Calculated properties

Q: What does r2SCAN give for FeAlGe (P4/nmm)?
A: The DOS near E<sub>F</sub> (about ±0.2 eV) is 0.520 states/eV per atom.